First-principles data

| crystal | symmetry | system | theory | remark | ΔBE(Hf 4f) vs. defect-free bulk [eV] | initial-state contribution to the Hf 4f core-level shift relative to the perfect crystal [eV] | final-state contribution to the Hf 4f core-level shift relative to the perfect crystal [eV] |
|---|---|---|---|---|---|---|---|
| monoclinic HfO2 | P21/c | Se on O's site, charge +2, on the O site with 3 Hf at 2.04 to 2.14 Å, atom: Hf with 6 O at 2.03 to 2.22 Å and 1 Se at 2.63 Å, 2.3 Å from the defect | r²SCAN ΔSCF | such values missed their lab check, which had only other elements; the frozen core may make Hf's shifts 10 to 20% too large | 0.36 | 0.56 | -0.20 |